crystal & symmetry & case & method & remark & result \\
\hline
NiPd$_{3}$Ti$_{2}$Ge$_{3}$ & Amm2 & ε$_{biax}$ = -2.25% in the (001) plane & optB88-vdW & - & density of states within about 0.2 eV of the Fermi energy 0.928 states/eV per atom \\
Sn$_{2}$Cd$_{2}$STe$_{3}$ & P4/mmm & - & SCAN & - & density of states within about 0.2 eV of the Fermi energy 0.191 states/eV per atom \\
Au$_{4}$Zr & I4/m & ε$_{biax}$ = -1% in the (001) plane & PBEsol & - & density of states within about 0.2 eV of the Fermi energy 0.393 states/eV per atom; total energy per atom referenced to zero strain 1.074 meV atom⁻¹; mean biaxial stress (tension positive) -0.903 GPa \\
PbRuLaSi & P2$_{1}$/m & - & SCAN & - & density of states within about 0.2 eV of the Fermi energy 0.369 states/eV per atom \\
beta-GaCo & - & ε$_{biax}$ = +1.5% in the (111) plane & r2SCAN & - & density of states within about 0.2 eV of the Fermi energy 0.644 states/eV per atom; ⟨v$_{F}$⟩ 2.564 10⁵ m/s; total energy per atom referenced to zero strain 6.275 meV atom⁻¹; mean biaxial stress (tension positive) 5.712 GPa \\
Y2Ni4AlGe3 & P-4m2 & +3% uniaxial strain along [100] & vdW-DF-cx & - & density of states within about 0.2 eV of the Fermi energy 0.608 states/eV per atom \\
GaCoV$_{2}$ & Immm & shear strain of +3.38% between the [001] and [010] directions & optB86b-vdW & - & density of states within about 0.2 eV of the Fermi energy 0.928 states/eV per atom; ⟨v$_{F}$⟩ 2.482 10⁵ m/s \\
PdPtCo$_{2}$ & P4/mmm & - & AM05 & - & density of states within about 0.2 eV of the Fermi energy 1.209 states/eV per atom; spin polarisation near the Fermi level -71.94 %; largest single-site spin moment (m$_{max}$) 1.887 μB \\
XA-type CoFe$_{2}$Si & - & - & PBEsol & - & density of states within about 0.2 eV of the Fermi energy 0.416 states/eV per atom; ⟨v$_{F}$⟩ 4.038 10⁵ m/s; spin polarisation near the Fermi level 44.77 %; largest single-site spin moment (m$_{max}$) 2.579 μB; E$_{MAE}$ (easy axis > 0) 0.000 meV atom⁻¹; K$_{u}$ 0.000 MJ/m³ \\
VHfRu$_{2}$N$_{4}$ & R3m & keeping the Al$_{2}$HfVN$_{4}$ lattice & r2SCAN & - & density of states within about 0.2 eV of the Fermi energy 0.383 states/eV per atom \\
In$_{5}$Zn & Cmmm & - & optB88-vdW & - & density of states within about 0.2 eV of the Fermi energy 0.428 states/eV per atom \\
Ni$_{3}$Rh$_{4}$ & Cm & - & r2SCAN & - & density of states within about 0.2 eV of the Fermi energy 1.172 states/eV per atom; spin polarisation near the Fermi level -18.09 %; largest single-site spin moment (m$_{max}$) 0.862 μB \\
VMo8 & I4/mmm & - & r2SCAN & - & density of states within about 0.2 eV of the Fermi energy 0.518 states/eV per atom; Voigt–Reuss–Hill shear modulus 122.5 GPa; Hill-averaged Young's modulus 318.4 GPa; elastic stiffness constant C$_{11}$ 486.1 GPa; elastic stiffness constant C$_{12}$ 161.0 GPa; elastic stiffness constant C$_{13}$ 151.3 GPa \\
Hf$_{5}$N$_{4}$ & R-3m & - & r2SCAN & - & density of states within about 0.2 eV of the Fermi energy 0.435 states/eV per atom \\
Ni$_{4}$PtCoMn$_{4}$ & P4/m & ε$_{biax}$ = +3% in the (001) plane & rev-vdW-DF2+SOC & not the ground state & density of states within about 0.2 eV of the Fermi energy 1.029 states/eV per atom; largest single-site spin moment (m$_{max}$) 3.122 μB; highest atom-resolved orbital moment m$_{L}$ in absolute value 0.060 μB \\
AuAgPt$_{6}$ & P4/mmm & ε$_{biax}$ = -3% in the (001) plane & r2SCAN & - & density of states within about 0.2 eV of the Fermi energy 0.924 states/eV per atom; mean biaxial stress (tension positive) -7.614 GPa \\